Calculated properties

formula	symmetry	system	method	remark	result
orthorhombic AlNbO4 (aluminum niobate)	P2_12_12, orthorhombic	(010) surface, d_slab = 4.9 Å	PBEsol	-	calculated minimum direct band gap 2.632 eV
AlGa	R-3m	under -1.5% of biaxial strain in the (0001) plane ({111} on the underlying cubic axes)	r2SCAN	doubtful	density of electronic states g(E) within roughly 0.4 eV on either side of the Fermi level 0.372 states/eV per atom
orthorhombic AuLaS2	Pbcm, orthorhombic	P-on-S substitution (5-fold site), 1 out of 16	MACE-MPA-0 (machine-learned potential)	-	energy of substitution 1.75 eV
La4SnAsS2	P2/m	Pb substituting for As, 1 in 4	PET-MAD-S 1.6 (machine-learned potential)	-	energy of substitution 2.44 eV
monoclinic Ga2Sr5	C2/c, monoclinic	-	r2SCAN+SOC	doubtful: it includes the strain energy of another functional's geometry	formation energy from the elements -0.28 eV atom⁻¹
tetragonal CuF5Rb2	P4/mmm, tetragonal	neutral native Cu interstitial, 32-atom host supercell	PBEsol	-	total magnetic moment per cell 0.976 Bohr magnetons; largest on-site spin moment 0.877 Bohr magnetons
LaPd2SbP	P4/nmm	-	PBEsol	without LO-TO splitting	highest Γ-point phonon frequency 303 1/cm
tetragonal Ag2CaGe2(100)	I4/mmm, tetragonal	d_slab = 8.6 Å	PBEsol	-	surface energy σ 1.02 J m-2
Sr6TiO8	Fm-3m	-	HSE06	-	calculated band gap Eg 4.70 eV
orthorhombic Al3InZr8	Imm2, orthorhombic	-	N12	-	V/N 20.7 A^3/atom
triclinic Ag2BiF8Sr	P-1, triclinic	neutral missing F atom (next to 1 Ag, 1 Bi and 1 Sr), supercell size: 36 atoms, reference: pure elements	PBEsol	-	E_f 1.91 eV
Nb2WS5Se	Cm	-	GFN1-xTB (tight binding)	-	density of electronic states g(E) within roughly 0.4 eV on either side of the Fermi level 0.869 states/eV per atom